{"compound": "β-molybdenum diboride", "system": "vanadium substitutional on molybdenum, 1 in 8", "method": "r²SCAN+rVV10", "substitution energy [eV]": -0.68}
{"compound": "Ga₄Al₃P₇", "space_group": "I4̄m2, tetragonal", "method": "GFN1-xTB (tight binding)", "shear modulus (Hill average) [GPa]": 38.38, "Young's modulus (Hill average) [GPa]": 97.15, "elastic constant C11 [GPa]": 127.0, "elastic constant C12 [GPa]": 28.73, "elastic constant C13 [GPa]": 51.61, "elastic constant C33 [GPa]": 103.6}